DFT results

the reaction Al(CH3)ClI* → AlClI* + CH3* on Al-terminated γ-TiAl(110) by harmonic transition-state theory on rev-vdW-DF2 (remark: this method missed its lab check on barriers) → log10 of the forward rate constant in s⁻¹ (200 °C) 8.8, log10 of the forward rate constant in s⁻¹ (300 °C) 9.4, log10 of the forward rate constant in s⁻¹ (400 °C) 9.8, log10 of the backward rate constant in s⁻¹ (300 °C, per site at unit coverages) 10.9, log10 of the reaction probability per collision from the gas (300 °C) 0.0